Calculated properties

Compound  Case  Functional  Remark  Bond dissociation energy at 0 K [eV]
gas-phase dissociation VMe → V + CH3  -  B2GP-PLYP-D3(BJ)//ωB97X-D3(BJ)  not checked against measurements; a ground state's spin is unsure  2.09
gas-phase dissociation TeCl(NHMe) → Te(NHMe) + Cl  -  ωB97M-V//ωB97X-D3(BJ)  not checked against measurements  2.76
the gas-phase dissociation ZrI3 → ZrI2 + I  -  B2GP-PLYP-D3(BJ)//ωB97X-D3(BJ)  not checked against measurements  3.87
SiH(SH)(g) dissociating to SiH(g) and SH(g)  -  B2GP-PLYP-D3(BJ)//ωB97X-D3(BJ)  not checked against measurements  3.75
the gas-phase dissociation WCl5(AsH3) → WCl4(AsH3) + Cl  -  r²SCAN-D4//ωB97X-D3(BJ)  not checked against measurements  2.83
gas-phase dissociation GaMeI2 → GaI2 + CH3  -  PBE0-D3(BJ)//ωB97X-D3(BJ)  not checked against measurements  2.87
gas-phase dissociation Ru(PhEt)(C4H6) → Ru(PhEt) + 1,3-C4H6  PhEt: ethylbenzene, ligand: butadiene  r²SCAN-D4//ωB97X-D3(BJ)  not checked against measurements  3.69
cleavage of the WS2–O bond in gas-phase WOS2  -  B2GP-PLYP-D3(BJ)//ωB97X-D3(BJ)  not checked against measurements; a ground state's spin is unsure  6.79
gas-phase dissociation SnH3(NHMe) → SnH2(NHMe) + H  -  ωB97M-V//ωB97X-D3(BJ)  not checked against measurements  3.05
gas-phase dissociation InH(OMe) → InH + OCH3  -  r²SCAN-D4//ωB97X-D3(BJ)  not checked against measurements  1.87
the gas-phase dissociation ScI2(OH) → ScI(OH) + I  -  B2GP-PLYP-D3(BJ)//ωB97X-D3(BJ)  not checked against measurements  3.86
the gas-phase dissociation SiH2(NEtMe) → SiH2 + NEtMe  -  r²SCAN-D4//ωB97X-D3(BJ)  not checked against measurements  3.06
B2(OH)4(g) dissociating to HOBB(OH)2(g) and OH(g)  parent molecule: tetrahydroxydiboron  PBE0-D3(BJ)//ωB97X-D3(BJ)  not checked against measurements  6.12
cleavage of the CF2CO–F bond in gas-phase CF3CO  parent molecule: trifluoroacetyl radical  PBE0-D3(BJ)//ωB97X-D3(BJ)  not checked against measurements  3.79
cleavage of the SiHCl–Br bond in gas-phase SiHClBr  -  PBE0-D3(BJ)//ωB97X-D3(BJ)  not checked against measurements  2.86
cleavage of the BrF4–F bond in gas-phase BrF5  -  B2GP-PLYP-D3(BJ)//ωB97X-D3(BJ)  not checked against measurements  2.30